Computed values

Within r2SCAN with HSE06 band edges, Ag vacancy in Na3AgO2 [Ibam] (in the growth that favours it most) (remark: further charges may be stable) is found to have an energy of formation for net charge 0 with the electron chemical potential at the VBM of 0.97 eV and an energy of formation for net charge -1 with the electron chemical potential at the VBM of 1.83 eV.
Within r2SCAN with HSE06 band edges, interstitial H in Ag2InAlO4 [P-3m1] (in equilibrium with the phases into which the crystal would decompose) is found to have an energy of formation for net charge +1 with the electron chemical potential at the VBM of 0.30 eV, an energy of formation for net charge 0 with the electron chemical potential at the VBM of 2.29 eV and an energy of formation for net charge -1 with the electron chemical potential at the VBM of 4.84 eV.
The point defect F(O) in Ag₂CuAsO₄ [P1] (Wyckoff site 1a, (x, y, z) = (0.09, 0.26, 0.26), atomic chemical potentials minimizing the defect formation energy) was studied in r2SCAN with HSE06 band edges, where its energy of formation for net charge +1 with the electron chemical potential at the VBM equals 0.19 eV and its energy of formation for net charge -1 with the electron chemical potential at the VBM equals 1.90 eV.
Within r2SCAN with HSE06 band edges, the point defect Li(Sr) in scheelite-type SrCrO₄ (in the growth limit that most favours this defect) is found to have an energy of formation for net charge +1 with the electron chemical potential at the VBM of 1.76 eV and an energy of formation for net charge -1 with the electron chemical potential at the VBM of 3.88 eV.
Within r2SCAN with HSE06 band edges, the point defect Al(Mg) in MgZn₂Se₃ [Cc] (in the growth limit that most favours this defect) is found to have an energy of formation for net charge +1 with the electron chemical potential at the VBM of -1.77 eV and an energy of formation for net charge 0 with the electron chemical potential at the VBM of 0.98 eV.
Within r2SCAN with HSE06 band edges, the point defect Sbᵢ in Cu₃SbS₄ [Pmn2₁] (in the growth limit that most favours this defect) (remark: further charges may be stable) is found to have an energy of formation for net charge +2 with the electron chemical potential at the VBM of 1.94 eV and an energy of formation for net charge +1 with the electron chemical potential at the VBM of 2.34 eV.
Within r2SCAN with HSE06 band edges, the point defect V(Zr) in Zr₂ON₂ [P1] (Wyckoff site 1a, (x, y, z) = (0.79, 0.32, 0.04), atomic chemical potentials minimizing the defect formation energy) (remark: further charges may be stable) is found to have an energy of formation for net charge +4 with the electron chemical potential at the VBM of 2.78 eV, an energy of formation for net charge +3 with the electron chemical potential at the VBM of 3.79 eV, an energy of formation for net charge +2 with the electron chemical potential at the VBM of 4.82 eV, an energy of formation for net charge +1 with the electron chemical potential at the VBM of 6.13 eV, an energy of formation for net charge 0 with the electron chemical potential at the VBM of 7.59 eV and an energy of formation for net charge -1 with the electron chemical potential at the VBM of 9.26 eV.
The point defect O(Bi) in half-Heusler HoPdBi (in the growth limit that most favours this defect) was studied in r2SCAN with HSE06 band edges, where its energy of formation for net charge -1 with the electron chemical potential at the VBM equals 4.27 eV.
Within r2SCAN with HSE06 band edges, Hf on Sc's site in Sc2Se3 [C2/m] (site 4g at 0 0.33 0, in the growth that favours it most) is found to have an energy of formation for net charge +1 with the electron chemical potential at the VBM of -1.33 eV and an energy of formation for net charge 0 with the electron chemical potential at the VBM of 0.06 eV.
The point defect V(Cu) in Cu₂ScGaO₄ [P-3m1] (in the growth limit that most favours this defect) was studied in r2SCAN with HSE06 band edges, where its energy of formation for net charge 0 with the electron chemical potential at the VBM equals 1.91 eV and its energy of formation for net charge -1 with the electron chemical potential at the VBM equals 1.98 eV.
Within r2SCAN with HSE06 band edges, the point defect V(Sb) in half-Heusler DyPtSb (in the growth limit that most favours this defect) (remark: further charges may be stable) is found to have an energy of formation for net charge +2 with the electron chemical potential at the VBM of 3.57 eV, an energy of formation for net charge +1 with the electron chemical potential at the VBM of 2.88 eV, an energy of formation for net charge 0 with the electron chemical potential at the VBM of 3.03 eV and an energy of formation for net charge -3 with the electron chemical potential at the VBM of 5.59 eV.
Within r2SCAN with HSE06 band edges, the point defect F(O) in AuAsO₄ [C2/c] (Wyckoff site 8f, x = 0.02, y = 0.23, z = 0.07, chemical potentials fixed by the decomposition phases) is found to have an energy of formation for net charge +1 with the electron chemical potential at the VBM of -0.37 eV, an energy of formation for net charge 0 with the electron chemical potential at the VBM of 1.55 eV and an energy of formation for net charge -1 with the electron chemical potential at the VBM of 4.31 eV.